Simulation summary

1. Ag3AuIn8 (space group I4/m): HSE06 (remark: doubtful: it includes the strain energy of another functional's geometry) relative energy vs. P422 ordering 0.666 meV atom⁻¹